First-principles data

r2SCAN+rVV10//rev-vdW-DF2 predicts that SiFI₃ surface species on a Mo₅Si₃(110) slab with silicon termination (remark: the same calculation in rev-vdW-DF2 missed its lab check on binding energies) has a harmonic ΔG_ads at 200 °C, 10 Pa of 0.56 eV, a harmonic ΔG_ads at 300 °C, 10 Pa of 0.83 eV and a harmonic ΔG_ads at 400 °C, 10 Pa of 1.09 eV.
r2SCAN+rVV10//rev-vdW-DF2 gives Al(MeCp) adsorbed on Al-terminated D023-ZrAl3(110) (remark: the same calculation in rev-vdW-DF2 missed its lab check on binding energies) a harmonic ΔG_ads at 200 °C, 10 Pa of -0.91 eV, a harmonic ΔG_ads at 300 °C, 10 Pa of -0.65 eV and a harmonic ΔG_ads at 400 °C, 10 Pa of -0.39 eV.
rev-vdW-DF2 gives a SiF₃CH₃ surface species on C54-TiSi₂(131) with Si and Ti in the outermost layer (axis lengths a < b < c) (remark: this method missed its lab check on binding energies) a harmonic ΔG_ads at 200 °C, 10 Pa of 0.41 eV, a harmonic ΔG_ads at 300 °C, 10 Pa of 0.64 eV and a harmonic ΔG_ads at 400 °C, 10 Pa of 0.87 eV.
optB88-vdW//rev-vdW-DF2 gives AlF surface species on a NiAl(100) slab with aluminum termination (remark: the same calculation in rev-vdW-DF2 missed its lab check on binding energies) a harmonic ΔG_ads at 200 °C, 10 Pa of -1.25 eV, a harmonic ΔG_ads at 300 °C, 10 Pa of -1.02 eV and a harmonic ΔG_ads at 400 °C, 10 Pa of -0.79 eV.